Computed values

tetragonal TaMoN (001) deposited on cubic PbTe (100) | r2SCAN+rVV10 (remark: this method failed a lab check: work of separation) | work of separation per unit area 0.852 J/m²
F-43m GaSb(110) on P-4m2 Ga2AsP(112) [zincblende (110)] | r2SCAN+rVV10 | work of separation per unit area 0.746 J/m² | shortest film–substrate distance 2.41 angstrom | interface dipole potential -0.272 eV
hexagonal MoTe2 (0001) deposited on antifluorite Li2O (111) | r2SCAN+rVV10 | work of separation per unit area 0.311 J/m² | shortest film–substrate distance 3.00 angstrom | interface dipole potential 0.529 eV
Pnma NiGe(101) on I4/mmm La2O2Te(101) | r2SCAN+rVV10 (remark: this method failed a lab check: work of separation) | work of separation per unit area 0.907 J/m²
fcc Ni (100) deposited on orthorhombic Ti9Se2 (010) | r2SCAN+rVV10 | work of separation per unit area 3.87 J/m² | shortest film–substrate distance 2.34 angstrom | junction contact potential 1.06 eV
orthorhombic Sr3As4 (110) deposited on cubic NaBr (100) | r2SCAN+rVV10 | work of separation per unit area 0.395 J/m² | shortest film–substrate distance 2.80 angstrom | interface dipole potential 0.763 eV
Im-3m Na(110) on Pm-3n Mo3Ge(100) | r2SCAN+rVV10 | work of separation per unit area 1.54 J/m² | shortest film–substrate distance 3.10 angstrom | junction contact potential -1.74 eV
Pm-3m Cu3Au(100) on Fm-3m TbN(100) | r2SCAN+rVV10 (remark: this method failed a lab check: work of separation) | work of separation per unit area 2.06 J/m²